DFT results

amorphous Ga-Zn mixed oxide with a molar Ga-to-Zn ratio of 1:2, Zn atom (bonded to 4 O; 3.33 Å from the defect) at an O vacancy with one H 3.9 Å away (charge -1; as H on metal; the missing O was bonded to 1 Ga and 3 Zn; the metals nearest to the vacant site are Zn at 1.5 Å, Zn at 1.6 Å, Zn at 1.8 Å, Zn at 2.0 Å and Zn at 3.3 Å) by r2SCAN (remark: not checked against measurements; a learned potential made the glass; metals trap two of the electrons, and in HSE06 such forms are almost never as stable as charge +1; without the cell's charged background, about 0.2 eV higher per unit of positive charge; with the core hole its sign may differ) → initial-state contribution to the Zn 1s binding energy shift from the average over Zn atoms in the defect-free film -0.32 eV, ΔEB(Zn 1s, initial state) with respect to the same site in the defect-free cell -0.13 eV
amorphous In-Zn oxide (In:Zn = 1:3), Zn atom (bonded to 3 O and 1 H; to 3 O without the defect; 1.66 Å from the defect) at an O vacancy with one H 3.0 Å away (charge -1; as H on metal; the missing O was bonded to 1 In and 3 Zn; the metals nearest to the vacant site are Zn at 1.4 Å, Zn at 1.5 Å, In at 2.1 Å, Zn at 2.5 Å and Zn at 3.2 Å) by r2SCAN (remark: not checked against measurements; a learned potential made the glass; it may ionize in a larger cell; metals trap two of the electrons, and in HSE06 such forms are almost never as stable as charge +1; without the cell's charged background, about 0.2 eV higher per unit of positive charge; with the core hole its sign may differ) → initial-state contribution to the Zn 1s binding energy shift from the average over Zn atoms in the defect-free film 0.41 eV, ΔEB(Zn 1s, initial state) with respect to the same site in the defect-free cell -0.51 eV
amorphous In-Zn mixed oxide with a molar In-to-Zn ratio of 1:2, Zn atom (bonded to 4 O; 2.80 Å from the defect) at an O vacancy (charge +2; the missing O was bonded to 2 In and 2 Zn; nearest metals Zn at 2.1 Å, Zn at 2.3 Å, In at 2.4 Å, In at 2.4 Å and Zn at 2.8 Å) by r2SCAN (remark: not checked against measurements; a learned potential made the glass; includes a lasting rearrangement of the glass; without the cell's charged background, about 0.2 eV higher per unit of positive charge; with the core hole its sign may differ) → initial-state contribution to the Zn 1s binding energy shift from the average over Zn atoms in the defect-free film 0.23 eV, ΔEB(Zn 1s, initial state) with respect to the same site in the defect-free cell 0.49 eV
amorphous Ga-Zn mixed oxide with a molar Ga-to-Zn ratio of 1:5, Zn atom (bonded to 4 O; 3.39 Å from the defect) at an O vacancy (charge 0; the missing O was bonded to 2 Ga and 1 Zn; nearest metals Ga at 1.5 Å, Ga at 1.5 Å, Zn at 2.1 Å, Zn at 3.0 Å and Zn at 3.4 Å) by r2SCAN (remark: not checked against measurements; a learned potential made the glass; with the core hole its sign may differ) → initial-state contribution to the Zn 1s binding energy shift from the average over Zn atoms in the defect-free film 0.07 eV, ΔEB(Zn 1s, initial state) with respect to the same site in the defect-free cell -0.06 eV
amorphous multicomponent oxide with In, Ga and Zn cations in a mole ratio of 2:1:3, Zn atom (bonded to 4 O; 3.38 Å from the defect) at an O vacancy (charge +2; the missing O was bonded to 1 Ga and 3 Zn; nearest metals Zn at 2.3 Å, Zn at 2.4 Å, Zn at 2.6 Å, Ga at 3.0 Å and Zn at 3.4 Å) by r2SCAN (remark: not checked against measurements; a learned potential made the glass; without the cell's charged background, about 0.2 eV higher per unit of positive charge; with the core hole its sign may differ) → initial-state contribution to the Zn 1s binding energy shift from the average over Zn atoms in the defect-free film -0.28 eV, ΔEB(Zn 1s, initial state) with respect to the same site in the defect-free cell -0.05 eV